| compound | symmetry | functional | volume [A^3/atom] |
|---|---|---|---|
| tetragonal VNbWC3 | No. 107 | HSE06 hybrid DFT | 10.1 |